Task: estimate the PBEsol result for the (001) face of silicon after addition of 1 carbon, 1 oxygen and 1 hydrogen atoms (structure no. 023602).
Answer: energy relative to the starting structure 0.05 eV

Q: What does r2SCAN give for HfO2: monoclinic HfO2 with 1 Cu, 1 F and 1 H added, and 1 O removed, in charge state +1, structure 7be963?
A: The energy relative to the starting structure is -2.37 eV.

Q: What does r2SCAN give for SiC: 4H-SiC with 3 C added, in charge state +1, structure 2cd7c0?
A: The energy relative to the starting structure is -1.87 eV.

Task: estimate the PBEsol result for GaN: GaN with 2 Mg, 1 O and 2 H added, and 2 Ga and 1 N removed, in charge state −1, structure f5b327.
Answer: energy relative to the starting structure -1.52 eV

Task: estimate the r2SCAN result for AlN: AlN with 2 Ge added, and 2 Al and 1 N removed, in charge state +1, structure 05bc81.
Answer: energy relative to the starting structure -1.32 eV